First-principles data

r2SCAN gives Li2IrSe6 (P21/m, no. 11) (treated as non-magnetic) a crystal density of 5.30 g/cc and a cohesive energy of 3.40 eV atom⁻¹.